Computed values

CaMgAu2Al (I-4m2); r²SCAN; shortest Au–Al distance 2.64 angstrom; shortest Mg–Au distance 2.64 angstrom; shortest Ca–Au distance 3.29 angstrom
Ba2Cr2OSe2F2 (I4/mmm); r²SCAN; volume per atom 19 Å3/atom
NiFe2Se4 (Cm); r²SCAN; formation energy per atom -0.3 eV/atom
Ti3Pt2Ga (P4/mmm); r²SCAN; magnetic moment per atom 0.0 μB per atom
RbPbCuCl4 (P2_1/m); r²SCAN+rVV10; average QTAIM charge of Rb 0.87 e; average QTAIM charge of Pb 1.30 e; average QTAIM charge of Cu 0.61 e; average QTAIM charge of Cl -0.70 e
Ba3Pd4In2 (C2/m); r²SCAN; absorptive part of the interband relative permittivity at 3 eV 7.5; absorptive part of the interband relative permittivity at 5 eV 4.2
Ta(PO4)2 (Pnma); r²SCAN; shortest P–O distance 1.49 angstrom; shortest Ta–O distance 1.93 angstrom
CaMg6NiO8 (P4/mmm); r²SCAN+U; zz component of the Ca electric-field-gradient tensor in its principal axis system 4.25 ×10²¹ V/m²; (Vxx − Vyy)/Vzz at the Ca site 0.00; Ca quadrupolar coupling magnitude 4.19 MHz; highest zero-field quadrupole resonance frequency of the Ca nuclei 0.898 MHz; zz component of the Ni electric-field-gradient tensor in its principal axis system -6.89 ×10²¹ V/m²; (Vxx − Vyy)/Vzz at the Ni site 0.00
SrCrSn(PO4)3 (R-3); r²SCAN+U; ab-plane hole mass 39 m_0
Pt2InTe3 (P-3m1); r²SCAN+rVV10; small-sphere absorption in water over the 400–700 nm range 14 μm²/μm³; small-sphere absorption in water over the 700–1350 nm range 4.3 μm²/μm³
ScNbO4 (Cmmm); r²SCAN; formation energy per atom -3.3 eV/atom
Fe3Al5O12 (C2/m); r²SCAN+U; energy above the hull (EAH) 62 meV atom⁻¹; crystallographic density Dx 4.15 g/cm³